LaTeBr (P4/nmm) was studied in r2SCAN+D4, where its enthalpy of formation equals -2.1 eV/atom.
Within r2SCAN+rVV10, HgPt2I6 (P-1) is found to have an enthalpy of formation of -0.2 eV/atom.